Calculated properties

Q: What does DFT-HSE06 give for Mo in an interstitial position (Mo<sub>i</sub>) in 4H-carborundum (total spin moment of 2 μB in the +2 charge state and 1 μB in the +1 charge state) (remark: the spin is unsure; the carrier changes its orbital on the way; such barriers missed their lab check, and real ones can be far lower)?
A: The Marcus capture barrier (hole capture at charge +1) is 0.28 eV.

Task: estimate the HISS result for a native Si interstitial (Si<sub>i</sub>) in beta-trisilicon tetranitride (total spin moment of 1 μB in the +1 charge state and 0 μB in the 0 charge state) (remark: the spin is unsure; such barriers missed their lab check, and real ones can be far lower).
Answer: Marcus capture barrier (electron capture at charge +1) 0.53 eV and Marcus capture barrier (hole capture at charge 0) 2.44 eV

Task: estimate the DFT-HSE06 result for H in an interstitial position (H<sub>i</sub>) in hafnium dioxide in Pca2<sub>1</sub> (overall spin moment 1 μB when the defect charge is 0, 0 μB when it is -1, metastable arrangement when it is 0) (remark: one charge is never the lowest (negative U); such barriers missed their lab check, and real ones can be far lower).
Answer: Marcus capture barrier (electron capture at charge 0) 0.21 eV, classical capture barrier from the configuration-coordinate curves (hole capture at charge -1) 0.15 eV and Marcus capture barrier (hole capture at charge -1) 0.02 eV

Q: What does DFT-HSE06 give for a native Si interstitial (Si<sub>i</sub>) in α-quartz silicon(IV) oxide (overall spin moment 0 μB when the defect charge is +2, 1 μB when it is +1, metastable arrangement when it is +2) (remark: one vibration describes it poorly; such barriers missed their lab check, and real ones can be far lower)?
A: The Marcus capture barrier (electron capture at charge +2) is 0.29 eV, the classical capture barrier from the configuration-coordinate curves (hole capture at charge +1) is 0.64 eV and the Marcus capture barrier (hole capture at charge +1) is 0.16 eV.

Q: What does DD-r²SCAN give for the complex formed by H in an interstitial position and a substitutional C atom (H<sub>i</sub>–C<sub>Si</sub>) in elemental silicon (total spin moment of 0 μB in the +1 charge state and 1 μB in the 0 charge state) (remark: other motions may carry the capture; such barriers missed their lab check, and real ones can be far lower)?
A: The Marcus capture barrier (electron capture at charge +1) is 2.26 eV.

Task: estimate the DFT-r2SCAN result for a N-site vacancy (V<sub>N</sub>) in aluminium nitride (total spin moment of 0 μB in the -1 charge state and 1 μB in the -2 charge state) (remark: the spin is unsure; a lower electronic state was found; the carrier changes its orbital on the way; a real capture probably passes through an excited state; such barriers missed their lab check, and real ones can be far lower).
Answer: Marcus capture barrier (electron capture at charge -1) 0.13 eV

Q: What does DFT-HSE06 give for Hg at the Zr position (Hg<sub>Zr</sub>) in monoclinic zirconium oxide (overall spin moment 1 μB when the defect charge is +1, 0 μB when it is 0, metastable arrangement when it is +1) (remark: the host also self-traps holes; such barriers missed their lab check, and real ones can be far lower)?
A: The Marcus capture barrier (hole capture at charge 0) is 0.00 eV.

Q: What does DD-r²SCAN give for Te at the O position (Te<sub>O</sub>) in monoclinic gallia (O site in a shell of 4 Ga, mean radius 2.01 Å, charge states +6 and +5 with net moments of 0 μB and 1 μB respectively, the +5 state being metastable) (remark: it has rearranged away from the named sites; the same atoms are lower as another defect; one charge is never the lowest (negative U); an unsure charge correction; one vibration describes it poorly; from an extrapolated curve; such barriers missed their lab check, and real ones can be far lower)?
A: The Marcus capture barrier (electron capture at charge +6) is 0.13 eV.

Q: What does HISS give for interstitial Ge in zinc-blende SiGe in F-43m (an ordered alloy, net spin 0 μB at charge +2 and 1 μB at charge +1) (remark: one charge is never the lowest (negative U); such barriers missed their lab check, and real ones can be far lower)?
A: The Marcus capture barrier (electron capture at charge +2) is 0.15 eV and the Marcus capture barrier (hole capture at charge +1) is 1.82 eV.

Task: estimate the DD-r²SCAN result for Ir at the Al position (Ir<sub>Al</sub>) in alpha-aluminium oxide in R-3c (total spin moment of 2 μB in the -2 charge state and 1 μB in the -3 charge state) (remark: one charge is never the lowest (negative U); the spin is unsure; one vibration describes it poorly; from an extrapolated curve; such barriers missed their lab check, and real ones can be far lower).
Answer: Marcus capture barrier (electron capture at charge -2) 0.10 eV

Task: estimate the HISS result for Cr at the Ga position (Cr<sub>Ga</sub>) in gallium mononitride (total spin moment of 2 μB in the +1 charge state and 3 μB in the 0 charge state) (remark: such barriers missed their lab check, and real ones can be far lower).
Answer: Marcus capture barrier (electron capture at charge +1) 0.41 eV, classical capture barrier from the configuration-coordinate curves (hole capture at charge 0) 0.52 eV and Marcus capture barrier (hole capture at charge 0) 0.37 eV

Q: What does DFT-r2SCAN give for Cu at the In position (Cu<sub>In</sub>) in bixbyite indium sesquioxide (In site in a shell of 6 O, mean radius 2.19 Å, charge states 0 and -1 with net moments of 2 μB and 1 μB respectively, the 0 state being metastable) (remark: the host also self-traps holes; such barriers missed their lab check, and real ones can be far lower)?
A: The Marcus capture barrier (hole capture at charge -1) is 0.10 eV.

Q: What does DFT-HSE06 give for a Zr-site vacancy (V<sub>Zr</sub>) in hafnium zirconate in Pc (overall spin moment 1 μB when the defect charge is -3, 0 μB when it is -4, metastable arrangement when it is -4) (remark: one charge is never the lowest (negative U); the carrier changes its orbital on the way; the host also self-traps holes; such barriers missed their lab check, and real ones can be far lower)?
A: The Marcus capture barrier (hole capture at charge -4) is 0.01 eV.

Task: estimate the DD-r²SCAN result for the complex formed by an In-site vacancy and Li at the Zn position (V<sub>In</sub>–Li<sub>Zn</sub>) in indium gallium zinc oxide in P2/m (cation-ordered structure, In site coordinated by 6 O, average distance 2.19 Å, total magnetic moment 1 μB for q = -1 and 2 μB for q = -2, metastable configuration for q = -1) (remark: may be a broken-symmetry spin state; one charge is never the lowest (negative U); other motions may carry the capture; the carrier changes its orbital on the way; such barriers missed their lab check, and real ones can be far lower).
Answer: Marcus capture barrier (electron capture at charge -1) 0.37 eV